Calculated properties

When F5RbXe (Cm) is calculated with HSE06, the theoretical direct gap E_g^dir is 5.65 eV.
When Bi2S3 (Pnma) is calculated with HSE06+D3, the theoretical direct gap E_g^dir is 1.89 eV, the density ρ is 7.26 g/cm3 and the energy relative to competing phases is -91 meV atom⁻¹. In experiments on it, the density is 6.78 g/cm³ (orthorhombic, 298 K). In experiments on Bi2S3 (Pnma), the smallest direct gap is 1.7 eV (electrodeposited film).
We ran HSE06 on MgSnSeBr2 (Cmcm) and found that its theoretical direct gap E_g^dir is 3.16 eV.
When Li3InBr6 (C2/m) is calculated with HSE06, the theoretical direct gap E_g^dir is 3.51 eV.